Calculated properties

Compound  Space group  Theory  Result
gallium dibromide  Cm  r2SCAN+rVV10  volume 32.4 Å³/atom
V₂SnHf₂S₁₀  P3̄m1  rVV10  largest spin moment on one atom 1.169 μB